First-principles data

face-centered cubic Al(111) with one adsorbed H atom in each surface cell (simulation cell covering 111 Å² of surface) was studied in r2SCAN (remark: not checked against measurements), where its share of surface-reflected electrons that conserve k∥ equals 0.91 and its fraction of electrons reflected into a different band equals 0.04.

face-centered cubic Ir(100) with one adsorbed Si atom in each surface cell (simulation cell covering 118 Å² of surface) was studied in r2SCAN (remark: not checked against measurements), where its share of surface-reflected electrons that conserve k∥ equals 0.74 and its fraction of electrons reflected into a different band equals 0.26.